orthorhombic Hf2BiKO6 [#38]
functional: DFT (PBE)
remark: doubtful: it includes the strain energy of another functional's geometry
formation energy: -2.7 eV atom⁻¹

tetragonal TaNbC2 [#123]
functional: SevenNet-l3i5 (machine-learned potential)
VRH shear modulus G: 162.3 GPa
modulus of elasticity (Hill average): 414.5 GPa
C11: 513.5 GPa
C12: 276.7 GPa
C13: 136.2 GPa
C33: 663.6 GPa